Ca₄SiN₄ (P1̄) by r2SCAN => elastic shear modulus 45 GPa, modulus of elasticity in tension 116 GPa
RbPSeS₂ (Immm) by r2SCAN+rVV10 => elastic shear modulus 8 GPa, modulus of elasticity in tension 21 GPa